1. oxidative addition of CH4 to Rh(hfac)(CO)2 in the gas phase, giving RhH(hfac)(CH3)(CO)2, hfac: hexafluoroacetylacetonate: ωB97X-D3(BJ) Hirshfeld charge on the Rh in the product 0.38 e